Simulation summary

Compound  System  Theory  Si–P(leaving group) Wiberg bond index  Intrinsic atomic orbital partial charge on the central silicon atom [e]  q_IAO(leaving P) [e]
first intermediate in the aqueous cleavage of the Si-P bond of Si(OH)3-PH2 (a cluster model of phosphorus-doped silicon) by OH⁻  3 further explicit waters, etchant at 1 mol/L, associative path; at this point: adduct  ωB97M-V/SMD//B3LYP-D4  0.83  1.61  -0.26
the first intermediate in the aqueous oxidation of the Si-P bond of Si(OH)3-PH2 (a cluster model of phosphorus-doped silicon) by HO2⁻  3 further explicit waters, etchant at 1 mol/L, multistep oxidation; at this point: adduct  ωB97M-V/SMD//B3LYP-D4  0.81  1.61  -0.25